At the r2SCAN with HSE06 band edges level, a N antisite on the F site in Mg₂NF (space group I4₁/amd) (Δμ at the growth limit of lowest defect ΔHf) shows a formation energy ΔEf with the Fermi level at the center of the bandgap of 2.70 eV. At the r2SCAN with HSE06 band edges level, a Cu antisite on the Nb site in NbCuO₃ (space group P2₁/c) (Δμ at the growth limit of lowest defect ΔHf) (remark: further charges may be stable) shows a formation energy ΔEf with the Fermi level at the center of the bandgap of 0.39 eV. At the r2SCAN with HSE06 band edges level, a Ga self-interstitial in AlGa₃N₄ (space group Cm) (Δμ at the growth limit of lowest defect ΔHf) shows a formation energy ΔEf with the Fermi level at the center of the bandgap of 5.94 eV. At the r2SCAN with HSE06 band edges level, a Sr antisite on the Zr site in SrZrP₂O₈ (space group P1̄) (Δμ at the growth limit of lowest defect ΔHf) (remark: further charges may be stable) shows a formation energy ΔEf with the Fermi level at the center of the bandgap of 0.94 eV. According to r2SCAN with HSE06 band edges, a Hf-on-Zn substitution in indium gallium zinc oxide (space group R3m) (Δμ at the growth limit of lowest defect ΔHf) (remark: further charges may be stable) has a formation energy ΔEf with the Fermi level at the center of the bandgap of -1.69 eV. According to r2SCAN with HSE06 band edges, a Nb-on-Hf substitution in hafnium titanate (space group P2/c) (Δμ at the growth limit of lowest defect ΔHf) (remark: further charges may be stable) has a formation energy ΔEf with the Fermi level at the center of the bandgap of -0.62 eV. According to r2SCAN with HSE06 band edges, a missing N atom in VBa₂N₃ (space group Cmce) (8f site at (0, 0.1, 0.37), most favorable growth conditions for the defect) (remark: further charges may be stable) has a formation energy ΔEf with the Fermi level at the center of the bandgap of -0.13 eV. According to r2SCAN+rVV10 with HSE06 band edges, an Al self-interstitial in Al₄GaSb₅ (space group Imm2) (Δμ at the growth limit of lowest defect ΔHf) (remark: further charges may be stable) has a formation energy ΔEf with the Fermi level at the center of the bandgap of 1.66 eV.